DFT results

DFT-r2SCAN predicts that Ba3Al (Pnma) has a 5p-projected electron count per Ba site in the occupied bands of 6.0, an occupied Ba 5p band centre relative to EF of -14.52 eV, a 3p-projected electron count per Al site in the occupied bands of 3.4 and an occupied Al 3p band centre relative to EF of -0.75 eV.
DFT-HSE06 gives InGe2SbTe5 (P3m1) a calculated band-gap energy of 0.0 eV.
DFT-r2SCAN predicts that Ba12Ga7O (R-3) has a volume per atom of 39 Å³/atom.
r2SCAN+rVV10 predicts that NaLa2InSe4 (P2/m) has an n-type DOS effective mass of 1.1 m₀, a conduction-band effective DOS at 300 K of 2.8e+19 cm^-3, a CB1–CB2 separation of 0.05 eV, an effective mass of holes of 0.33 m₀, an effective hole mass for density of states calculations of 0.33 m₀ and a Nv at 300 K of 4.7e+18 cm^-3.
r2SCAN with spin–orbit coupling predicts that Ce2Fe17N3 (R-3m) has a local orbital moment on Ce for spin quantisation along the c axis of -0.200 μ_B, a local orbital moment on N for spin quantisation along the c axis of 0.001 μ_B, a Ce orbital moment for magnetization along the a axis of -0.231 μ_B and a N orbital moment for magnetization along the a axis of 0.002 μ_B.
r2SCAN+rVV10 gives Rb3NbPoSe3 (R3m) a volume per atom of 37 Å³/atom.
DFT-r2SCAN predicts that Mg3Rh3Zn2B (P-62m) has a calculated band-gap energy of 0.0 eV.
r2SCAN+U gives wadsleyite-type Mn2GeO4 an average electron effective mass of 0.36 m₀.